Calculated properties

Crystal; System; Method; Remark; Result
an isolated pair of neutral I and Re atoms; lowest electronic state found, relative to the separate atoms; scalar-relativistic MP2; "not checked against measurements; lacks spin-orbit coupling, which matters here"; "interaction energy (1.2 Å apart) 137.5 eV; interaction energy (1.3 Å apart) 91.63 eV; interaction energy (1.4 Å apart) 60.17 eV; interaction energy (1.5 Å apart) 39.35 eV; interaction energy (1.6 Å apart) 25.74 eV; interaction energy (1.8 Å apart) 9.465 eV"
isolated system of one neutral oxygen atom and one neutral bismuth atom; lowest state found, E(AB) − E(A) − E(B); scalar-relativistic Hartree-Fock; not checked against measurements; "interaction energy (0.5 Å apart) 1070.7 eV; interaction energy (0.6 Å apart) 602.4 eV; interaction energy (0.7 Å apart) 355.3 eV; interaction energy (0.8 Å apart) 217.9 eV"
isolated system of one neutral hydrogen atom and one neutral barium atom; lowest state found, E(AB) − E(A) − E(B); scalar-relativistic PBE0; not checked against measurements; "interaction energy (0.05 Å apart) 10381.8 eV; interaction energy (0.07 Å apart) 6478.5 eV; interaction energy (0.1 Å apart) 3761.1 eV; interaction energy (0.125 Å apart) 2612.4 eV; interaction energy (0.15 Å apart) 1919.9 eV; interaction energy (0.2 Å apart) 1153.7 eV"
isolated system of one neutral germanium atom and one neutral hafnium atom; lowest state found, E(AB) − E(A) − E(B); scalar-relativistic Hartree-Fock; not checked against measurements; "interaction energy (0.8 Å apart) 462.8 eV; interaction energy (0.9 Å apart) 282.8 eV"
isolated system of one neutral fluorine atom and one neutral magnesium atom; lowest state found, E(AB) − E(A) − E(B); scalar-relativistic MP2; not checked against measurements; "interaction energy (0.4 Å apart) 540.8 eV; interaction energy (0.45 Å apart) 388.5 eV; interaction energy (0.5 Å apart) 285.7 eV; interaction energy (0.6 Å apart) 166.3 eV; interaction energy (0.7 Å apart) 106.8 eV; interaction energy (0.8 Å apart) 73.46 eV"
an isolated pair of neutral V and Pt atoms; lowest electronic state found, relative to the separate atoms; scalar-relativistic MP2; "not checked against measurements; lacks spin-orbit coupling, which matters here"; "interaction energy (1 Å apart) 140.0 eV; interaction energy (1.1 Å apart) 83.35 eV; interaction energy (1.2 Å apart) 48.78 eV; interaction energy (1.3 Å apart) 26.97 eV; interaction energy (2 Å apart) -3.812 eV"
isolated system of one neutral rubidium atom and one neutral iodine atom; lowest state found, E(AB) − E(A) − E(B); scalar-relativistic ωB97M-V; not checked against measurements; "interaction energy (0.3 Å apart) 11403.5 eV; interaction energy (0.35 Å apart) 7811.2 eV; interaction energy (0.4 Å apart) 5388.8 eV; interaction energy (0.45 Å apart) 3832.1 eV; interaction energy (0.5 Å apart) 2826.4 eV; interaction energy (0.6 Å apart) 1648.6 eV"
isolated system of one neutral chlorine atom and one neutral nickel atom; lowest state found, E(AB) − E(A) − E(B); scalar-relativistic r2SCAN; not checked against measurements; interaction energy (1.8 Å apart) -3.255 eV
an isolated pair of neutral Na and Ir atoms; lowest electronic state found, relative to the separate atoms; scalar-relativistic ωB97M-V; "not checked against measurements; lacks spin-orbit coupling, which matters here"; "interaction energy (0.9 Å apart) 154.2 eV; interaction energy (1 Å apart) 97.16 eV; interaction energy (1.1 Å apart) 60.88 eV; interaction energy (1.2 Å apart) 38.12 eV; interaction energy (1.3 Å apart) 24.00 eV; interaction energy (1.4 Å apart) 15.33 eV"
an isolated pair of neutral Zn and Hf atoms; lowest electronic state found, relative to the separate atoms; scalar-relativistic MP2; "not checked against measurements; lacks spin-orbit coupling, which matters here"; "interaction energy (1.6 Å apart) 12.16 eV; interaction energy (2.4 Å apart) 0.263 eV; interaction energy (2.6 Å apart) -0.130 eV"
isolated system of one neutral manganese atom and one neutral iron atom; lowest state found, E(AB) − E(A) − E(B); scalar-relativistic MP2; not checked against measurements; "interaction energy (0.6 Å apart) 547.3 eV; interaction energy (0.7 Å apart) 292.9 eV; interaction energy (0.8 Å apart) 164.4 eV; interaction energy (0.9 Å apart) 92.71 eV; interaction energy (1.8 Å apart) 2.488 eV; interaction energy (2 Å apart) 0.834 eV"
an isolated pair of neutral Ge and Ir atoms; lowest electronic state found, relative to the separate atoms; scalar-relativistic CCSD(T); "not checked against measurements; lacks spin-orbit coupling, which matters here"; "interaction energy (1 Å apart) 189.3 eV; interaction energy (1.1 Å apart) 118.1 eV; interaction energy (1.2 Å apart) 72.64 eV; interaction energy (1.3 Å apart) 43.92 eV; interaction energy (1.4 Å apart) 25.66 eV; interaction energy (1.5 Å apart) 14.00 eV"